Within HSE06, MgRuAs (P4/nmm) is found to have a density of states N(E) averaged over approximately EF ± 0.4 eV of 0.385 states/eV per atom.